First-principles data

| Formula | Case | Theory | Remark | Least positive Hirshfeld charge on one O atom [e] | Most positive Hirshfeld charge on one O atom [e] | Least positive Hirshfeld charge on one F atom [e] | Most positive Hirshfeld charge on one F atom [e] |
|---|---|---|---|---|---|---|---|
| gaseous hfac⁺ | singlet, rearranged, cation of: the neutral radical of the hexafluoroacetylacetonato ligand | ωB97X-D3(BJ) | the ion is at best metastable | -0.12 | 0.07 | -0.05 | -0.02 |